Calculated properties

Crystal  Space group  System  Functional  Remark  Surface energy γ [J m-2]
monoclinic magnesium metaborate  P2$_{1}$/c, monoclinic  (0 1 2) surface plane  r2SCAN  -  1.18
V6CoSi  Pm-3  (210) surface, no spin  r2SCAN  -  2.81
chalcopyrite lithium aluminum telluride  -  (1 0 1) surface plane  r2SCAN+rVV10  -  0.50
monoclinic NaTaN$_{2}$  P2/c, monoclinic  (1 0 -1) surface plane  r2SCAN  -  0.93
rhombohedral SmMo$_{6}$S$_{8}$  R-3, rhombohedral  (11-20) surface plane  r2SCAN  -  0.59
orthorhombic SrPdCu  Imma, orthorhombic  (1 0 1) surface plane  r2SCAN  -  0.74
monoclinic Ti$_{12}$Sn$_{3}$O$_{28}$(CO$_{4}$)  C2, monoclinic  (0 0 1) surface plane  r2SCAN  perhaps lowered by a distortion  0.89
stannite-type CZTSe  -  (0 0 1) surface plane  r2SCAN  -  0.33
rhombohedral Sc$_{4}$Sb$_{3}$S  R-3m, rhombohedral  (01-18) surface plane  r2SCAN+rVV10  -  0.71
Y5Se3  Pnma  (010) surface  r2SCAN  -  0.65
tetragonal SrGaAlTe$_{4}$  P4/nbm, tetragonal  (1 0 0) surface plane  r2SCAN+rVV10  -  0.33
Mg2HfIr3  Cmmm  (100) surface  r2SCAN  -  2.19
SrAg8Al4  I4/mmm  (101) surface  r2SCAN  -  0.98
cubic HoRuGa$_{3}$  Pm-3m, cubic  (2 1 0) surface plane  r2SCAN+rVV10  -  1.83
WC-type niobium nitride  -  (10-11) surface plane  r2SCAN+rVV10  -  3.39
CeB4  P4/mbm  (221) surface  PBEsol  -  2.20